First-principles data

| Crystal | Symmetry | Case | Method | Remark | Energy of the highest saddle above the substitutional guest [eV] |
|---|---|---|---|---|---|
| Nb | Im-3m | Mn migration by the interstitial mechanism | RPBE on r²SCAN geometries | the same calculation in r2SCAN missed its lab check; a lower path may be missing | 2.33 |